Calculated properties

r²SCAN gives a (112)-oriented tetragonal AlCuBPN4 surface (I-4) (remark: may be polar) a surface energy of 2.13 J/m².
r²SCAN gives a (101)-oriented triclinic Na2Sr10Zn12O24 surface (P1) (remark: perhaps lowered by a distortion) a surface energy of 0.81 J/m².
r²SCAN gives a (310)-oriented orthorhombic Al3Ni2Sr surface (Cmcm) (no spin) a surface energy of 1.33 J/m².
r2SCAN+rVV10 predicts that a (10-11)-oriented hexagonal Ca3TeSeS surface (P63mc) (remark: may be polar) has a surface energy of 0.83 J/m².
r²SCAN gives a (1-31)-oriented triclinic Zr16O7N17 surface (P1) a surface energy of 1.35 J/m².
r2SCAN+D4 predicts that a (01-11)-oriented hexagonal Sb2Te surface (P-3m1) has a surface energy of 0.43 J/m².
r2SCAN+rVV10 gives the (0001) surface of Mo2N3 (P63/mcm) a surface energy of 2.59 J/m².
r2SCAN+D3 predicts that a (10-1)-oriented monoclinic SnZrLi2S4 surface (P2/c) has a surface energy of 0.50 J/m².
r2SCAN+rVV10 gives a (110)-oriented monoclinic SnCdAg2Se2S2 surface (Pm) a surface energy of 0.46 J/m².
r²SCAN predicts that a (11-25)-oriented hexagonal W3ScN6 surface (P63/mcm) has a surface energy of 1.06 J/m².
r²SCAN gives a (10-10)-oriented hexagonal Nd3LiSiS7 surface (P63) (another cut) a surface energy of 0.72 J/m².
r²SCAN gives a (001)-oriented tetragonal AlRu2Si2 surface (P4/mmm) a surface energy of 2.19 J/m².
r²SCAN predicts that a (021)-oriented monoclinic Zr10Pd4Lu5N20 surface (C2/m) has a surface energy of 1.80 J/m².
r2SCAN+rVV10 gives the (001) surface of Cs2PdAu2 (Immm) a surface energy of 0.30 J/m².
r²SCAN predicts that a (01-12)-oriented trigonal BiSiBO5 surface (P31) has a surface energy of 0.93 J/m².
r2SCAN+rVV10 predicts that the (010) surface of Ga4As2S3 (Cmc21) has a surface energy of 0.58 J/m².
r2SCAN+rVV10 predicts that a (001)-oriented alpha-GeSe surface (Pnma) has a surface energy of 0.35 J/m².
r2SCAN+rVV10 gives a (100)-oriented tetragonal CdMgSi2As4 surface (I-4) a surface energy of 1.05 J/m².
r²SCAN gives a (210)-oriented orthorhombic NiWB surface (Pnma) (no spin) a surface energy of 2.98 J/m².
r²SCAN predicts that the (10-1) surface of Zr6C2N (C2/m) has a surface energy of 1.71 J/m².
r²SCAN gives a (20-1)-oriented monoclinic CrGaO3 surface (C2/m) a surface energy of 1.06 J/m².
r²SCAN gives the (310) surface of FeCo4Al (C2/m) a surface energy of 2.32 J/m².
PBEsol predicts that a (0001)-oriented hexagonal GaScBa surface (P-62m) has a surface energy of 0.62 J/m².
r²SCAN gives a (100)-oriented tetragonal ZnCu2Se2 surface (P-4m2) (remark: perhaps lowered by a distortion) a surface energy of 0.22 J/m².